Simulation summary

| Crystal | Space group | Case | Theory | Remark | Result |
|---|---|---|---|---|---|
| CaInMg | Pnma | - | r2SCAN | - | density of electronic states g(E) within roughly 0.4 eV on either side of the Fermi level 0.562 states/eV per atom |
| Sb8Se3 | C2/m | Br substituting for Se (3-fold site), 1 in 9 | r2SCAN+D3(BJ) | - | density of electronic states g(E) within roughly 0.4 eV on either side of the Fermi level 0.238 states/eV per atom |
| Ru3V2 | I4/mmm | vanadium-site Mn (Mn_V), site fraction 1/10 | HSE06 | - | density of electronic states g(E) within roughly 0.4 eV on either side of the Fermi level 0.383 states/eV per atom; electron spin polarization in an energy window around EF 15.88 %; net spin magnetisation per cell 5.074 μB; largest single-site spin moment (m_max) 4.061 μB |
| La2OSn2Y2 | I4/mmm | neutral Y vacancy defect (VY), 35-atom supercell | r2SCAN | - | density of electronic states g(E) within roughly 0.4 eV on either side of the Fermi level 0.688 states/eV per atom |
| TiMo3S5Se3 | P3m1 | - | vdW-DF-C09 | - | density of electronic states g(E) within roughly 0.4 eV on either side of the Fermi level 0.161 states/eV per atom |
| BiInMg14 | P-6m2 | neutral Mg vacancy defect (VMg) (next to 2 In and 10 Mg), 48-atom supercell | PBEsol | doubtful | density of electronic states g(E) within roughly 0.4 eV on either side of the Fermi level 0.414 states/eV per atom |
| GeInMg2Sr | I4mm | neutral Mg on the In site (MgIn), 25-atom supercell | HISS | - | density of electronic states g(E) within roughly 0.4 eV on either side of the Fermi level 0.213 states/eV per atom |
| F6FeNb | Fm-3m | - | r2SCAN | - | density of electronic states g(E) within roughly 0.4 eV on either side of the Fermi level 0.568 states/eV per atom; electron spin polarization in an energy window around EF -100 %; largest single-site spin moment (m_max) 3.696 μB |
| TaW3N4 | Pmm2 | - | SCAN+rVV10 | - | density of electronic states g(E) within roughly 0.4 eV on either side of the Fermi level 0.427 states/eV per atom |
| Nb2ZnAl3 | P63/mmc | Li substituting for Zn, 1 in 6 | HSE06 | - | density of electronic states g(E) within roughly 0.4 eV on either side of the Fermi level 0.287 states/eV per atom |
| HfNi5Sc4 | P4/mmm | neutral Sc on the Hf site (ScHf), 40-atom supercell | PBEsol | - | density of electronic states g(E) within roughly 0.4 eV on either side of the Fermi level 0.730 states/eV per atom |
| AsNi2PRh2 | P4mm | As-site Bi (BiAs), site fraction 1/4 | PBEsol | - | density of electronic states g(E) within roughly 0.4 eV on either side of the Fermi level 0.259 states/eV per atom |
| MoN | P63/mmc | Au substituting for Mo (site 2 of 2), 1 in 16 | PBEsol | - | density of electronic states g(E) within roughly 0.4 eV on either side of the Fermi level 0.442 states/eV per atom |
| Cu2GeSb2SiZr2 | P-4m2 | neutral Cu on the Zr site (CuZr), 32-atom supercell | r2SCAN | - | density of electronic states g(E) within roughly 0.4 eV on either side of the Fermi level 0.296 states/eV per atom |
| La2Ni2O5 | C2/c | - | PBEsol | - | density of electronic states g(E) within roughly 0.4 eV on either side of the Fermi level 0.251 states/eV per atom; electron spin polarization in an energy window around EF -37.65 %; largest single-site spin moment (m_max) 1.012 μB |
| Pd3Cd | Pm-3m | - | MS2 | - | density of electronic states g(E) within roughly 0.4 eV on either side of the Fermi level 0.856 states/eV per atom |